{"compound": "In3Ga4P5As2", "space_group": "No. 8", "system": "neutral fluorine interstitial (F_i), 42-atom supercell", "method": "HSE06", "remark": "doubtful", "calculated largest energy gap near the Fermi level [eV]": 1.001, "net μ_spin per cell [μ_B]": 0.000, "highest spin magnetic moment among all atomic sites [μ_B]": 0.000}
{"compound": "Fr2Na3Br5", "space_group": "No. 12", "system": "(010) facet, slab thickness = 7.0 Å", "method": "HSE06", "surface energy per unit area [J/m²]": 0.2}
{"compound": "ordered Ga0.5Al0.5Sb", "space_group": "No. 29", "system": "(110) facet, slab thickness = 10.6 Å", "method": "PBEsol", "electron affinity χ [eV]": 4.3}
{"compound": "LaGaSe2", "space_group": "No. 26", "system": "neutral lanthanum-site vacancy (V_La), 32-atom supercell", "method": "HSE06", "calculated largest energy gap near the Fermi level [eV]": 0.671, "calculated energy separation between the highest filled and lowest empty states [eV]": 0.000}